Compound, Symmetry, Case, Functional, Remark, Result
CaIn2Si2, "P4mm, No. 99", -, PBE+D3(BJ), -, "near-Fermi-level density of states (DOS, window half-width ≈ 0.2 eV) 0.170 states/eV per atom; C11 77.23 GPa; C12 36.16 GPa; C13 18.90 GPa; C33 60.31 GPa; C44 -21.73 GPa"
NiFeSe2, "P-4m2, No. 115", -, GGA-PBE, not the ground state, "near-Fermi-level density of states (DOS, window half-width ≈ 0.2 eV) 0.823 states/eV per atom; mean Fermi speed 2.454 10⁵ m/s; spin polarization ratio near the Fermi energy 54.80 %; largest single-site spin moment (m_max) 1.477 Bohr magnetons"
PdNiGe2, Pmn21, -3.6% biaxial strain in the (001) plane, GGA-PBE, -, "near-Fermi-level density of states (DOS, window half-width ≈ 0.2 eV) 0.342 states/eV per atom"
PbNi2O3, Cmmm, on the lattice of PbPd2O3, GGA-PBEsol, -, "near-Fermi-level density of states (DOS, window half-width ≈ 0.2 eV) 0.758 states/eV per atom; spin polarization ratio near the Fermi energy -52.53 %; largest single-site spin moment (m_max) 0.765 Bohr magnetons"